Computed values

gas-phase reaction Mo(CO)5 + Si(NH2)(OSiH3)3 → MoH(NHSi(OSiH3)3)(CO)5, second reactant: a molecular model of an amino group on oxide; surface modeled: silicon oxynitride / ωB97M-V//ωB97X-D3(BJ) (remark: not checked against measurements) / activation enthalpy at 298 K (from separated reactants, singlet path): 73.5 kJ/mol
Rh adatom on the Si-terminated (011) surface of MnP-type RhSi, bulk-truncated surface, most stable termination / RPBE + transition-state theory with r²SCAN vibrations (remark: the same calculation in r2SCAN missed its lab check on pure metals' adatoms) / log10 of the defect's own diffusion coefficient in cm²/s at 300 °C (along [100]): -13.4 / log10 of the surface mass-transport diffusivity δD in cm³/s at 100 °C (along [100], stoichiometric crystal): -44.2 / log10 of the surface mass-transport diffusivity δD in cm³/s at 300 °C (along [100], stoichiometric crystal): -31.9 / log10 of the surface mass-transport diffusivity δD in cm³/s at 400 °C (along [100], stoichiometric crystal): -28.5
amorphous SiO₂ with 4.1 OH/nm², reaction [C4H10O3P]* + Ru(PhEt)(Et-chd) → [C4H10O3P]Ru(PhEt)* + Et-chd (Ru(PhEt)(Et-chd) = (1-ethyl-1,4-cyclohexadiene)(ethylbenzene)ruthenium) at a full inhibitor layer of butylphosphonic acid (bound by BuPO3H2 + OH* → PC4H10O3* + H2O; 3.4 per nm²), less one molecule per cell,, lateral cell area: 1.45 nm² / HSE06-D3(BJ)//r²SCAN+rVV10 (remark: not checked against measurements; a spectator ligand has slipped on or left its metal; one patch of a glass that a learned potential made; the separated products may be too high; the slab has a lower form) / reaction energy (from the separated reactants to the separated products): 2.07 eV
polar orthorhombic (Pca21) HfO2 with Ba on 3.12% of the cation sites and compensating vacancies on 1.56% of the O sites, (111) film at 0% biaxial strain, one quasi-random Hf31BaO63 cell / r²SCAN+rVV10 / mean Bader charge of Ba: 1.52 e / mean Bader charge of Hf: 2.73 e / mean Bader charge of O: -1.36 e
InGaZnO₄ in a low-density amorphous state at 5.53 g/cm³, Zn atom (neighbours O at 1.97, 1.98, 2.16 and 2.33 Å; H at 1.68 Å; nearest metal Zn at 2.85 Å; 1.68 Å from the defect) at interstitial H (charge -1; as H on metal; nearest metals Zn at 1.7 Å, Zn at 1.9 Å, Zn at 2.1 Å, Ga at 2.7 Å and Zn at 2.7 Å) / r2SCAN meta-GGA (remark: not checked against measurements; a learned potential made the glass; usually not the lowest form at this charge; without the cell's charged background, about 0.2 eV higher per unit of positive charge; with the core hole its sign may differ) / initial-state Zn 1s binding-energy shift (relative to its element's mean in the defect-free film): 0.03 eV / initial-state Zn 1s binding-energy shift (relative to the same atom without the defect): -0.38 eV
O vacancy in the vicinity of the a-In₃GaZn₂O₈/a-HfO₂ interface, mixed Ga/In/Zn coordination (1/1/1), 5.5 Å inside a-In₃GaZn₂O₈ from interface 2 / TASK (remark: one site in one model; a metastable level in HSE06; the glass itself may hold the carrier; a nearby site is lower; a lower state of another sort isn't counted; not converged with the cell's size; a lower structure may be missing; the same calculation in HSE06 missed its lab check) / transition level above valence band of amorphous In3GaZn2O8 (+2/+1): 2.04 eV
adsorbate-free W (110) facet, surface W atom (bonded to H and 10 W, and to Si of the adsorbate; level with the adsorbate-free surface's top heavy atom; one of 3 alike) beside the adsorbed product of the step SiH4 → SiH3* + H*, areal coverage of 0.88 per square nanometer / r²SCAN+rVV10 (remark: the product may have lower forms) / bond length W-H: 2.00 Å / shortest bond length W-W: 2.72 Å / longest bond length W-W: 3.23 Å / bond length W-Si (to the adsorbate): 2.49 Å
aqueous oxidation of the Si-H bond of Si(OSiH3)(SiH3)2-H (a cluster model of silicon's native oxide) by peracetic acid, 3 additional explicit water molecules, 1 M etchant, stepwise oxidation / ωB97M-V/SMD//B3LYP-D4 (remark: this method missed its lab check) / electronic energy of the reactant complex relative to the separated reactants: -35.5 kJ/mol / electronic energy of the first transition state relative to the separated reactants (Si-O forms and 2 H transfers): 10.6 kJ/mol / electronic energy of the intermediate relative to the separated reactants (adduct): 3.3 kJ/mol / electronic energy of the second transition state relative to the separated reactants (H-O forms, Si-H breaks, O-O breaks and H transfer): 45.9 kJ/mol / electronic energy of the product complex relative to the separated reactants: -488.4 kJ/mol
dissociation of adsorbed MoO(NH₃)(OH) into adsorbed MoO₂(NH₃) and H on Mo/N-terminated β-Mo₂N(001) / optB88-vdW//rev-vdW-DF2 (remark: the same calculation in rev-vdW-DF2 missed its lab check) / activation barrier from the adsorbed reactant: 0.80 eV
amorphous Si4O5N2, reaction Si-N + HF → Si-F + H-N of one molecule with one Si-N bond, at one 1.62 Å bond picked for a low transition state, with the attacked Si bonded to 3 N and 1 O, and the leaving N to 2 Si at an angle of 142° to the bond / PBE0-D3(BJ) on r²SCAN+rVV10 geometries (remark: the same calculation in r2SCAN+rVV10 missed its lab check on reaction energies; a learned potential made the glass; the attacked bond doesn't fully break) / reaction energy (from the free gas and the empty glass, negative if favourable): -1.91 eV
ML GeSe (structure type: SnS), under +4% uniaxial strain along the zigzag direction, armchair lattice constant fixed, relaxed from a polar initial structure / GGA-PBEsol (remark: not checked against measurements; another form is lower than the polar one) / lattice constant along the armchair axis: 4.071 Å / lattice constant along the zigzag axis: 4.101 Å / thickness between its outer atomic planes: 2.61 Å / polar displacement of the metals along the armchair axis: 0.276 Å / in-plane 2D polarization: 270 pC/m / effective charge of a metal atom over its polar displacement: 5.1 e
gaseous MoCp(CO)(NO), name: carbonyl(cyclopentadienyl)(nitrosyl)molybdenum / binary-encounter-Bethe (BEB) theory on Hartree-Fock orbitals with an ωB97M-V threshold (remark: not checked against measurements; its ionization threshold is unsure; Hartree-Fock's electronic state may differ from DFT's) / total electron-impact ionization cross section at 8 eV: 0.181 Å² / total electron-impact ionization cross section at 10 eV: 1.01 Å² / total electron-impact ionization cross section at 12 eV: 2.35 Å² / total electron-impact ionization cross section at 15 eV: 4.23 Å² / total electron-impact ionization cross section at 20 eV: 7.97 Å² / total electron-impact ionization cross section at 30 eV: 14.2 Å²